Within ωB97X-D3(BJ), the gas-phase oxidative addition Pt(CH3)2(CO)2 + NH3 → PtH(CH3)2(NH2)(CO)2 is found to have a Hirshfeld charge on the Pt in the product of 0.45 e. Within ωB97X-D3(BJ), the gas-phase oxidative addition Pt(CH3)2(cod) + CH4 → PtH(CH3)3(cod) (cod: 1,5-cyclooctadiene) (remark: the path may end in a higher isomer of the product) is found to have a Hirshfeld charge on the Pt in the product of 0.48 e.